First-principles data

## HgZn3Te4 (space group Pmn21)
HSE06 results
theoretical smallest valence-to-conduction band separation at the same k-point: 1.58 eV
theoretical electronic band gap E_g with SOC included: 1.28 eV

## Li2BeSiO4 (space group Pc)
HSE06 results
theoretical band gap: 8.08 eV

## Cd4Te3Se (space group Pmm2)
r2SCAN+rVV10 results
cell volume per atom: 33.0 Å³/atom

## Fe3Ga3Si2(01-2) slab (space group P-1)
r2SCAN results
specific surface energy: 1.31 J/m^2

## Ta2N (space group P-3m1)
r2SCAN results
E_f: -0.91 eV per atom
experiment: Ta2N (phase not stated): formation enthalpy = -65 kcal/mol (298 K)

## Ti3Ga4(11-3) slab (space group P2/m)
r2SCAN results
remark: on (11−3), C next to Ti, H to Ga and Ti
dissociative chemisorption energy of CH4 with fragments on neighbouring sites at the r²SCAN level: -0.03 eV

## ErNiAl2 (space group Cmcm)
r2SCAN results
rms group velocity of electrons at the Fermi energy: 5.27 10⁵ m/s
a-axis plasma frequency: 4.88 eV
plasma frequency along the b axis: 3.80 eV
plasma frequency for light polarized along c: 3.17 eV

## η-Mn3N2 (space group I4/mmm)
the RPA on formation and cohesion (on r2SCAN's orbitals) results
RPA cohesive energy: 3.84 eV per atom

## NbO(AsO4) (space group P4/n)
r2SCAN results
incompressibility: 59 GPa

## Ruddlesden-Popper Ba2PbO4 (space group I4/mmm), (001) surface
r2SCAN+rVV10 results
valence band maximum below the vacuum level: 4.09 eV

## La5Pd5Cu2 (space group C2/m)
r2SCAN results
shear modulus: 16 GPa
modulus of elasticity in tension: 44 GPa

## NbW2O8(001) slab (space group P21/m)
r2SCAN+rVV10 results
remark: perhaps lowered by a distortion
specific surface energy: 0.69 J/m^2

## In2BiSe (space group R-3m)
r2SCAN+rVV10 results
net spin moment: 0.00 μB/atom

## Y2TiO5 (space group Cmc21)
the study of doping limits (r2SCAN, against HSE06's band edges) results
E_CBM − E_pin for n-type doping: 0.90 eV
p-type doping limit above the VBM: 2.15 eV

## Sn3SbSe6(001) slab (space group P21/m)
r2SCAN+rVV10 results
specific surface energy: 0.24 J/m^2

## RbNb6S8 (space group P-3)
r2SCAN results
net spin moment: 0.00 μB/atom